DFT results

Task: estimate the r2SCAN result for BaSrCuGe₂Si [#69].
Answer: resistivity × MFP, worst axis 133 ×10⁻¹⁶ Ω m²

Task: estimate the r2SCAN result for GdCu4Ag [F-43m].
Answer: relative change in magnetic moment per unit volumetric strain, (dM/M)/(dV/V) 0.05 and hydrostatic bulk modulus 117 GPa